DFT results

CsGaCl3 (P-1) | PBEsol | formation energy -1.56 eV/atom
Mg3YZn3 (P6_3/m), (0001) surface, 11.4 Å slab | r²SCAN | mean distance to the nearest neighbour 2.751 Å | distance between the film's outermost nuclei 9.562 Å | shortest distance between two atoms 2.692 Å
TaNi6In (P4/mmm), Ag substitutional on Ni (AgNi) (next to 2 In, 8 Ni and 2 Ta), 1 in every 24 substituted | r²SCAN | density of states within about 0.4 eV of the Fermi level 0.404 states/eV per atom
Y2BiO2 (I4/mmm), S substitutional on O (SO), 1 in every 10 substituted | r²SCAN | substitution energy 4.91 eV
La2FeAlO6 (C2/m), N substituting for O (5-fold site), 16.7% N | AM05 | net spin moment of the cell 3.938 μB | largest spin moment on one atom 2.915 μB
Ag3SbF12 (P-1), neutral Ag vacancy (VAg) (2-fold site), supercell size: 32 atoms | r2SCANh | calculated widest gap near the Fermi level 1.061 eV | calculated gap between filled and empty levels 1.061 eV | net spin moment of the cell 1 μB | largest spin moment on one atom 0.646 μB
Zr2V3Ru (P6_3/mmc) | r²SCAN | lattice constant a 5.282 Å | lattice constant c 8.179 Å | density 7.333 g/cm³ | mean distance to the nearest neighbour 2.690 Å | shortest distance between two atoms 2.562 Å
SrMg6La5 (Immm), (001) surface, 8.4 Å slab | HSE06 | calculated band gap 0.00 eV
LaPdNiSb2 (P4/nmm), (100) surface, 9.1 Å slab | PBEsol | density of states within about 0.2 eV of the Fermi level 0.577 states/eV per atom
Zr3Ru2Si4 (C2/m) | PET-MAD-S 1.6 (machine-learned potential) | formation energy -0.90 eV/atom
FeSb2O6, (100) slab, thickness ~9 Å, Se replacing the outermost O atoms | HISS (remark: doubtful: the run may have ended in a false, metastable or unconverged electronic or spin state) | largest spin moment on one atom 3.561 μB
Ta2Pt9Ni (P4/mmm), neutral Pt vacancy (VPt) (site 3 of 4), 24-atom supercell, elemental reference states | SevenNet-0 (machine-learned potential) | formation energy 1.25 eV
BaAu2Sn (R-3m), Zn substituting for Au, 1 in 16 | PBEsol | density of states within about 0.4 eV of the Fermi level 0.447 states/eV per atom
Au2Ag (I4_1/amd), neutral Ag-on-Au antisite (AgAu) (next to 4 Ag and 8 Au), 24-atom simulation cell, Au-rich chemical potentials | r2SCAN+SOC (remark: doubtful: it includes the strain energy of another functional's geometry) | formation energy 0.10 eV
Nb4Ru5Ir (P-1) | HSE06 | calculated band gap 0.00 eV
Sr2MnTeO6 (I4/m), (100) surface, 11.2 Å slab | SevenNet-0 (machine-learned potential) (remark: not the ground state) | surface energy 0.89 J/m2
HfZr4Zn (P4/mmm), (101) surface, 12.2 Å slab | r2SCAN+SOC | density of states within about 0.2 eV of the Fermi level 1.250 states/eV per atom
AgAu5In2 (C2) | r²SCAN | mean distance from Ag to its 12 nearest neighbours 2.962 Å | mean distance from Au to its 12 nearest neighbours 2.966 Å
Cd2ZnSeTe2 (Cmc21), (010) surface, 7.6 Å film | r²SCAN | ionization energy 5.66 eV
Ta3NbCo8Al4 (Pm-3m) | LAK (remark: doubtful: it includes the strain energy of another functional's geometry) | energy of mixing from NbCo2Al and TaCo2Al in the Fm-3m structure -0.201 meV/atom
Y3Sc4N7 (R-3m), Zr substitutional on Y (ZrY) (site 1 of 2), 1 in every 9 substituted | r²SCAN | lattice constant a 3.295 Å | lattice constant c 56.41 Å | mean distance from the doped site to its 6 nearest neighbours 2.274 Å | change in volume per atom -1.097 %
FeSeS (P2_1/c), (010) surface, 5.5 Å slab | r²SCAN | surface energy 1.19 J/m2
Ni2PdSn4 (P1) | MACE-MPA-0 (machine-learned potential) | shear modulus (Hill average) 38.84 GPa | Young's modulus (Hill average) 102.5 GPa | highest zone-centre vibration of the computed cell 209.1 cm⁻¹ | energy of mixing from Ni3Sn4 and Pd3Sn4 in the C2/m structure 11.04 meV/atom | Poisson's ratio (Hill average) 0.320 | longitudinal speed of sound in a polycrystal 4.132 km/s
Nb3IrPt2 (P4/mmm) | PBEsol | formation energy -0.64 eV/atom